Computed values

## HfTiI8 in P2
PBE+D3(BJ) results
mean distance from the I site to its first shell of neighbours: 2.805 Å

## BiNbI8 in C2/m, #12
PBE+D3(BJ) results
mean distance from the I site to its first shell of neighbours: 2.921 Å

## Cd2Si2As3I3 in Cm, #8
rev-vdW-DF2 results
mean distance from the I site to its first shell of neighbours: 2.941 Å